Computed values

Formula  Symmetry  System  Functional  E_form [eV]
HfTi3O8  Cm  neutral Ti vacancy (site 2 of 3), 36-atom cell, from the pure elements  SevenNet-l3i5 (machine-learned potential)  14.5